luzonite-type Ga0.75Al0.25As, Au_Ga, an ordered alloy by r²SCAN (remark: this charge state isn't settled) → Bader charge of the Au atom in charge state 0 -0.23 e
aluminium antimonide (F-43m), Au_i by r2SCAN+rVV10 (remark: this charge state isn't settled) → Bader charge of the Au atom in charge state +1 -0.99 e, Bader charge of the Au atom in charge state -1 -1.37 e